Computed values

α-cristobalite SiO2(101) with 4.9 single silanols per nm², reaction Zn-O-H* + ZrCl4 → Zn-O-ZrCl3* + HCl (next cycle's ligand exchange; following O-H* + ZnMe2 → O-ZnMe* + CH4 and then O-ZnMe* + H2O → O-Zn(OH)* + CH4; the grafted Zn is bonded to one O and one OH of the surface), 1.63 nm² cell
functional: r²SCAN+rVV10
TS bond length of the new H-Cl bond: 1.39 angstrom
TS bond length of the new Zr-O bond: 1.91 angstrom
TS bond length of the scissile O-H bond: 1.51 angstrom
TS bond length of the scissile Zr-Cl bond: 2.87 angstrom
imaginary wavenumber of the transition state (lower limit): 280 cm^-1

hydroxylated alpha-Al2O3 (0001) surface with 15.3 bridging OH groups per square nanometre, reaction O-H* + (O)2BCl* → (O)3B* + HCl (later ligand exchange; following O-H* + BCl3 → O-BCl2* + HCl and then O-H* + O-BCl2* → (O)2BCl* + HCl; the grafted B is bonded to two O and one OH of the surface), 1.37 nm² supercell
functional: r²SCAN+rVV10
d(H–Cl) at the TS (bond formed): 1.88 angstrom
TS bond length of the O–H bond that is cleaved: 1.02 angstrom
TS bond length of the B–Cl bond that is cleaved: 2.54 angstrom
lower bound on ν‡ (imaginary mode, absolute value): 134 cm^-1